cubic perovskite NaNbO3
functional: DFT (PBEsol)
lattice parameter a: 3.942 angstrom
mass density: 4.442 g cm⁻³
average nearest-neighbour interatomic distance: 2.134 angstrom
shortest interatomic distance involving Nb: 1.971 angstrom
lab value: a = 3.949 Å (cubic perovskite); NaNbO3 (lueshite, Pbcm): density 4.44 g/cm³